DFT results

| formula | case | theory | remark | result |
|---|---|---|---|---|
| wurtzite AlN with Mg on 8.33% of the cation sites and Hf on 8.33% of the cation sites | (0001) film at +2% biaxial strain, one quasi-random Al40Mg4Hf4N48 cell, lowest unconstrained path found for polarization reversal in 48 formula units | HSE06 on r2SCAN+rVV10 geometries | - | computed electronic band gap (at the transition state) 3.8 eV |
| CdCl2 on HfSe2 (antiparallel heterobilayer, AbC AcB stacking) | sites lettered from the bottom, anions in capitals, strained to a common lattice | optB86b-vdW | not checked against measurements | computed electronic band gap 0.6 eV |
| polar orthorhombic (Pca21) ZrO2 with La on 6.25% of the cation sites and compensating vacancies on 1.56% of the O sites | (001) film at -2% biaxial strain, one quasi-random Zr30La2O63 cell, lowest unconstrained path found for polarization reversal in 32 formula units | HSE06 on r2SCAN+rVV10 geometries | - | computed electronic band gap (at the transition state) 5.1 eV |
| wurtzite Al0.75Sc0.25N with Mg on 8.33% of the cation sites and Si on 8.33% of the cation sites | stress-free, one quasi-random Al28Sc12Si4Mg4N48 cell, uniform polarization reversal through the layered hexagonal structure | HSE06 on r2SCAN+rVV10 geometries | - | computed electronic band gap (at the transition state) 3.1 eV |